Simulation summary

According to PBEsol, the asymmetric 50.1° grain boundary (2 -3 0)/(-2 8 -7) (Σ39) in L12 Ni3Si (remark: not checked against measurements) has a grain boundary energy of 1.52 J/m².
At the a collision-limit estimate on r2SCAN-D4//PBE0-D3(BJ) level, the gas-phase reaction Ge(hmds)2 → Ge(hmds) + hmds (hmds: bis(trimethylsilyl)amido) (remark: not checked against measurements) shows a log10 of an upper bound on the high-pressure rate constant in s⁻¹ (200 °C) of -13.0, a log10 of an upper bound on the high-pressure rate constant in s⁻¹ (300 °C) of -6.8 and a log10 of an upper bound on the high-pressure rate constant in s⁻¹ (400 °C) of -2.4.
At the HSE06 on r2SCAN geometries level, an In atom (bonded to 5 O and 1 H; to 6 O without the defect; 1.97 Å from the defect) at an O vacancy holding one H (charge +1; as H on metal; the missing O was bonded to 1 In and 2 Ga; nearest metals Ga at 1.8 Å, In at 2.0 Å, Ga at 2.7 Å, Ga at 3.0 Å and In at 3.2 Å) in In-Ga-O in the amorphous phase (In:Ga at. ratio 1:1) (remark: such values missed their lab check, which had only other elements; a learned potential made the glass) shows a quadrupole coupling C_Q of ¹¹⁵In of 190 MHz.
According to r²SCAN, an O atom (bonded to 2 In and 2 Ga at 1.92 to 2.16 Å) in amorphous InGaZnO4 (a-InGaZnO4) (quenched, defect-free, sample ID 5) (remark: such values missed their lab check; a learned potential made the glass) has a quadrupole coupling C_Q of ¹⁷O of 2.50 MHz and a field-gradient asymmetry η of 0.29.
At the detailed balance with unit sticking on RPBE//rev-vdW-DF2 level, Al(N(CH3)2)2Cl adsorbed on Al-terminated θ-CuAl2(001) (remark: the same calculation in rev-vdW-DF2 missed its lab check on binding energies) shows a log10 of the desorption rate constant in s⁻¹ (200 °C) of 6.8, a log10 of the desorption rate constant in s⁻¹ (300 °C) of 9.0 and a log10 of the desorption rate constant in s⁻¹ (400 °C) of 10.6.
According to HSE06 + Boltzmann transport with a constant mean free path, orthorhombic TiRuSi [Pnma] (crystal structure from r2SCAN, cell edges b, a, c in order of increasing length) (remark: the same calculation in r2SCAN missed its lab check; its Fermi surface is small, so slight doping could change this greatly; the mean Hall coefficient's sign depends on the scattering that is assumed) has an ordinary weak-field Hall coefficient at 295 K (negative if electron-like) (field along a) of 101 ×10⁻¹⁰ m³/C, an ordinary weak-field Hall coefficient at 295 K (negative if electron-like) (field along b) of 35.0 ×10⁻¹⁰ m³/C, an ordinary weak-field Hall coefficient at 295 K (negative if electron-like) (field along c) of -107 ×10⁻¹⁰ m³/C and an ordinary weak-field Hall coefficient at 295 K (negative if electron-like) (averaged over directions) of 9.43 ×10⁻¹⁰ m³/C.
At the LAK + Landauer transport level, the asymmetric 60° grain boundary (0 -1 3)/(3 -2 3) in D023 Al3Zr (remark: the same calculation in r2SCAN missed its lab check on pure metals' clean boundaries; a form of nearly equal energy has another resistance) shows a specific resistance of 2.34 fΩ m², a mean electron reflection probability (incident from the (0 -1 3) grain) of 47.5 %, a mean electron reflection probability (incident from the (3 -2 3) grain) of 51.0 % and a Landauer conductance per area of 0.2111 ×10¹⁵ S/m².
At the r2SCAN ΔSCF on r2SCAN+rVV10 geometries level, a surface O atom (bonded to Si, and to Al of the adsorbate; 0.3 Å below the adsorbate-free surface's top heavy atom) beside the adsorbed product of the step O-AlMe(OiPr)* + O3 → O-Al(OiPr)(OOOMe)* (earlier: AlMe2(OiPr) monomer binds at O-H and loses Me as CH4) on α-cristobalite SiO2(101) surface with 4.9 single silanol groups per nm² (surface coverage 0.61 nm⁻²) (remark: its lab check passed, but had no case like this; the product may have lower forms) shows a core-level O 1s binding energy (from the vacuum level of the adsorbate-free surface, calibrated to one measured line) of 537.15 eV, a core-level O 1s binding-energy shift (relative to the substrate's own line) of -0.83 eV, an initial-state part of the O 1s shift (relative to the substrate's own line) of -0.77 eV and a final-state (screening) part of the O 1s shift (relative to the substrate's own line) of -0.06 eV.